Simulation summary

Within OFR2, Ti₂InSb₃ (P4̄m2) is found to have a density of states N(E) averaged over approximately EF ± 0.2 eV of 0.539 states/eV per atom.
TiTaWAl (F4̄3m) was studied in EAM (force field), where its arithmetic mean of the Voigt and Reuss shear moduli equals 46.02 GPa, its Hill-averaged Young's modulus equals 125.6 GPa, its C11 equals 186.5 GPa, its C12 equals 137.9 GPa, its C44 equals 70.49 GPa and its ν_VRH equals 0.364.
Within GGA-PBEsol, YSc₂In₂N₅ (R3̄m) (biaxial ε∥ = -0.75%, (0001) plane) is found to have a lowest optical-branch frequency at the BZ center (negative for an imaginary mode) of 83.02 cm^-1, a κl,avg (300 K) of 9.728 W/m·K, a lattice contribution to the thermal conductivity normal to the c axis at 300 K of 11.42 W/m·K, a lattice contribution to the c-axis thermal conductivity at 300 K of 6.353 W/m·K and an isotropic average of the lattice thermal conductivity tensor at 300 K in the absence of isotopic disorder of 9.737 W/m·K.
Within r²SCAN, Sb2SO6 (C2/c) (-1.5% biaxial strain in the (010) plane) (remark: doubtful: two programs disagree under PBEsol) is found to have a lattice constant b of 4.794 Å and a lattice parameter c of 8.730 Å.
CrIr3 (Pm-3m) (+2% uniaxial strain along [111]) was studied in GGA-PBEsol, where its density of states N(E) averaged over approximately EF ± 0.2 eV equals 0.725 states/eV per atom, its Fermi-surface average of vF equals 5.545 10⁵ m/s, its spin polarization near the Fermi level equals 40.97 %, its highest spin magnetic moment among all atomic sites equals 1.675 μ_B, its strain-induced change in total energy equals 11.12 meV atom⁻¹ and its uniaxial stress σ (positive in tension) equals 12.91 GPa.
Nb2W3C2N3 (P3m1) was studied in r²SCAN, where its a equals 2.924 Å, its lattice parameter c equals 14.31 Å, its density equals 12.60 g/cm3 and its average nearest-neighbor distance equals 2.182 Å.
Within r²SCAN, AlBN2 (P-4m2) (at 7.5 GPa) (remark: without LO-TO splitting) is found to have a highest phonon wavenumber at q = 0 (without LO–TO splitting) of 1112 cm^-1.
Within MACE-MPA-0 (machine-learned potential), IrPdAl₄ (C2/m) is found to have a lowest optical-branch frequency at the BZ center (negative for an imaginary mode) of 59.48 cm^-1.
Within RPA@r2SCAN, ZnTiTeO6 (P312) is found to have an enthalpy of formation of -1.91 eV atom⁻¹.
Within DD-r2SCANH, ordered Sn₀.₅Ge₀.₅O₂ (Pmmm) (ε = +4.5% along [100], all other strain components zero) is found to have a theoretical E_gap of 2.98 eV.
Ca3GeF2 (Cmcm) was studied in PBE0, where its incompressibility equals 45 GPa.
Within MS0, BiSb₃S₄Te₂ (Cm) (uniaxial strain ∥ [010]: -1%) is found to have a theoretical E_gap of 0.69 eV.
Co₂Sn₃Pb (Fmm2) (external pressure of 4 GPa) was studied in PET-OMat-S (machine-learned potential), where its volume equals 18.5 Å³/atom.
Within AM05, NiCu₂In₄ (R3̄m) (biaxial ε∥ = +3%, (0001) plane) is found to have a volume of 19.6 Å³/atom.
IrAg2CuAl4 (P3m1) (-0.8% uniaxial strain along [11-20]) was studied in vdW-DF-cx, where its theoretical E_gap equals 0.00 eV.
Within rVV10, Sc₂ZnGa (Fm3̄m) is found to have a density of states N(E) averaged over approximately EF ± 0.2 eV of 0.714 states/eV per atom and a Fermi-surface average of vF of 2.915 10⁵ m/s.